Calculations on gaseous NbF4(OtBu) (name: (tert-butoxo)tetrafluoroniobium) with G0W0@ωB97X-D3(BJ)//ωB97X-D3(BJ) (remark: not checked against measurements) yield a binding energy of occupied level 13 (counted from the highest, with levels of like energy grouped) of 15.9 eV, a binding energy of occupied level 14 (counted from the highest, with levels of like energy grouped) of 16.2 eV, a binding energy of occupied level 15 (counted from the highest, with levels of like energy grouped) of 16.6 eV, a binding energy of occupied level 16 (counted from the highest, with levels of like energy grouped) of 16.6 eV, a binding energy of occupied level 17 (counted from the highest, with levels of like energy grouped) of 16.7 eV and a binding energy of occupied level 18 (counted from the highest, with levels of like energy grouped) of 17.0 eV.
Calculations on gaseous VCl3(NiPr2) (name: trichloro(diisopropylamido)vanadium) with G0W0@ωB97X-D3(BJ)//ωB97X-D3(BJ) (remark: not checked against measurements) yield a binding energy of occupied level 13 (counted from the highest, with levels of like energy grouped) of 12.7 eV, a binding energy of occupied level 14 (counted from the highest, with levels of like energy grouped) of 12.8 eV, a binding energy of occupied level 15 (counted from the highest, with levels of like energy grouped) of 13.0 eV, a binding energy of occupied level 16 (counted from the highest, with levels of like energy grouped) of 13.3 eV, a binding energy of occupied level 17 (counted from the highest, with levels of like energy grouped) of 13.3 eV and a binding energy of occupied level 18 (counted from the highest, with levels of like energy grouped) of 13.4 eV.